DFT results

revPBE gives AgAsK2 (Cmcm) an arithmetic mean of the Voigt and Reuss shear moduli of 9.46 GPa, a VRH Young's modulus of 24.30 GPa, a Poisson's ratio from the Hill-averaged bulk and shear moduli of 0.285, a polycrystalline longitudinal sound velocity of 3.059 km s⁻¹, an aggregate shear-wave velocity VS of 1.678 km s⁻¹ and a ΘD (elastic) of 175.0 K.
GGA-PBE gives the rock salt SbSn (001) surface (Fm-3m) (6.2 Å slab) a mean nearest-neighbour distance of 2.951 angstrom, a slab thickness between the outermost nuclei of 3.618 angstrom and a shortest interatomic distance d_min of 2.951 angstrom.
GGA-PBE predicts that a W substitutional in bcc Mo (1/32 substitution) has a N(E) within ~0.4 eV of EF of 0.672 states/eV per atom.
GGA-PBEsol predicts that Hf2O8SiSn (I-4m2) (remark: doubtful: it includes the strain energy of another functional's geometry) has a heat of formation of -2.84 eV/atom.
GGA-PBEsol gives Ge2NiPd (Pmn2_1) an a of 3.518 angstrom, a cell parameter along the b axis of 5.537 angstrom, a c-axis lattice parameter of 5.979 angstrom, a calculated density of 8.850 g cm⁻³, a mean nearest-neighbour distance of 2.406 angstrom and a shortest interatomic distance d_min of 2.398 angstrom.
LDA predicts that a sheet of Al2SeS (P63mc) (2 layers) has an average electron effective mass of 0.48 m0.
SevenNet-0+D3(BJ) (machine-learned potential) predicts that GaInSSe (R3m) has a cell volume per atom of 25.5 Å³/atom.
GGA-PBE gives Ga2PSb (P-4m2) an a of 4.138 angstrom and a c-axis lattice parameter of 5.878 angstrom.
MACE-MPA-0 (machine-learned potential) predicts that a sheet of PdBr2 (R-3m) (1 layer) (remark: doubtful: it includes the strain energy of another functional's geometry) has a heat of formation of -0.36 eV/atom.
In experiments on Si2Ti (Fddd), the work function is 3.95 eV. GGA-PBEsol predicts that the C49 Si2Ti (001) surface (Cmcm) (7.1 Å slab) has an electron work function of 4.48 eV.
GGA-PBE predicts that the VW (010) surface (Cmmm) (11.0 Å slab) (remark: doubtful: it includes the strain energy of another functional's geometry) has a surface energy per unit area of 2.86 J m-2.
GGA-PBE gives Te incorporated on the As sublattice (next to 4 Ga) in AlAs3Ga2 (P3m1) (1/12 substitution) an a of 4.119 angstrom, a c-axis lattice parameter of 10.01 angstrom, an avg. dopant–NN distance (4 neighbors) of 2.729 angstrom and a relative variation of the volume per atom of 3.560 %.
GGA-PBEsol gives the γ′-AlCu3 (100) surface (6.3 Å slab) an electron work function of 4.84 eV.
revPBE predicts that the As2Ga2ScTa (110) surface (F222) (6.6 Å slab) has a N(E) within ~0.2 eV of EF of 0.360 states/eV per atom.
HSE06@PBE gives the C2HfSi (11-20) surface (P6_3mc) (6.7 Å slab) a theoretical energy band gap of 1.82 eV.
HSE06@PBE gives the Ge3Si (11-20) surface (R3m) (9.8 Å layer with hydrogen surface passivation) an ionization potential (IP) of 4.73 eV.